optPBE-vdW run on RbPt₂Se₃ in R3̄m, phosphorus dopant on a selenium site (P_Se), site fraction 1/12 (remark: doubtful: it includes the strain energy of another functional's geometry) finished: ΔE_sub = 0.65 eV
r2SCAN run on Tl₂Cu₂ZrS₄ in P1̄, selenium dopant on a sulfur site (Se_S) (3-fold site), site fraction 1/12 finished: ΔE_sub = 0.33 eV
PBEsol run on Sc₄InAlN₆ in P3m1, tin dopant on an indium site (Sn_In), site fraction 1/4 (remark: doubtful) finished: ΔE_sub = 0.05 eV
r2SCAN run on iron trigallide in P4₂/mnm, indium dopant on a gallium site (In_Ga) (3-fold site), site fraction 1/24 finished: ΔE_sub = 0.54 eV